DFT results

At the GGA-PBEsol level, CaZnSe2 in R-3m shows an E_form of -1.17 eV atom⁻¹. According to SCAN+rVV10, CoTaO3 in R-3 (remark: doubtful: it includes the strain energy of another functional's geometry) has an E_form of -2.27 eV atom⁻¹. At the r²SCAN level, ordered Mg0.25Hg0.75S in #215 shows an E_form of -0.58 eV atom⁻¹. At the PET-OMat-S (machine-learned potential) level, YCo2B2 in #139 shows an E_form of -0.57 eV atom⁻¹. At the DFT-LDA level, ordered AlP0.4As0.2Sb0.4 in #119 shows an E_form of -0.38 eV atom⁻¹. At the r2SCAN+SOC level, YPt2Al3 in #191 shows an E_form of -1.08 eV atom⁻¹. According to DFT-LDA, InGaAlSb3 in #156 has an E_form of -0.10 eV atom⁻¹. According to HSE, KAuI2 in #194 has an E_form of -0.94 eV atom⁻¹. At the r2SCAN+rVV10 level, YRe2Ga2C in #123 (remark: doubtful: it includes the strain energy of another functional's geometry) shows an E_form of -0.34 eV atom⁻¹. According to DFT-LDA, ordered SrLaAgSe0.5S2.5 in #8 (remark: doubtful: it includes the strain energy of another functional's geometry) has an E_form of -1.67 eV atom⁻¹. According to r2SCAN+D3(BJ)-ATM+SOC, Sn4S5Se3 in Pm has an E_form of -0.52 eV atom⁻¹. At the HSE level, TaNiCo2Cu2 in #44 (remark: doubtful: the cell isn't fully relaxed) shows an E_form of 0.08 eV atom⁻¹. According to BLYP, AgZnVS4 in #82 (remark: doubtful: it includes the strain energy of another functional's geometry) has an E_form of -0.60 eV atom⁻¹. According to r²SCAN, ZnCN2 in I-42d has an E_form of -0.18 eV atom⁻¹. According to GGA-PBEsol, ordered AgIn0.5Ga0.5Se0.5Te1.5 in #1 has an E_form of -0.26 eV atom⁻¹. At the DFT-LDA level, Zn3S2Te in #160 (remark: doubtful: it includes the strain energy of another functional's geometry) shows an E_form of -0.63 eV atom⁻¹. According to WC, ZrAgCu in #107 has an E_form of -0.06 eV atom⁻¹. According to rVV10, Ti3S5O in #157 has an E_form of -1.70 eV atom⁻¹. According to rVV10, PtSiS3 in #12 has an E_form of -0.62 eV atom⁻¹. According to r²SCAN, NaAgTl2S2Se2 in #5 has an E_form of -0.47 eV atom⁻¹. At the GGA-PBEsol level, Ti3Sb in #63 shows an E_form of -0.42 eV atom⁻¹. According to GGA-PBEsol, ordered Mg0.6Zn0.4O in #139 has an E_form of -2.25 eV atom⁻¹. At the PET-OMat-S (machine-learned potential) level, Sr2AuSb in #225 shows an E_form of -0.94 eV atom⁻¹. According to rVV10, Ti2NbTe2 in #139 has an E_form of -0.49 eV atom⁻¹. According to GGA-PBEsol, GaAl4P2N3 in #5 has an E_form of -0.83 eV atom⁻¹. At the GGA-PBEsol level, Al5Ni in P4/mmm shows an E_form of -0.21 eV atom⁻¹. According to GGA-PBEsol, Zr6In2N in #225 has an E_form of -0.64 eV atom⁻¹. According to MACE-MPA-0 (machine-learned potential), La2Au4Zn2GaSn in C222 has an E_form of -0.61 eV atom⁻¹. According to DFT-LDA, BaSrTa2O6 in P4/mmm has an E_form of -3.32 eV atom⁻¹. At the WC level, BaPdAlSi2 in I4mm shows an E_form of -0.53 eV atom⁻¹. According to optB88-vdW, Ti3SiN2 in #194 (remark: doubtful: it includes the strain energy of another functional's geometry) has an E_form of -1.55 eV atom⁻¹. According to r2SCAN+D3(BJ), ZrNI in #129 has an E_form of -1.72 eV atom⁻¹.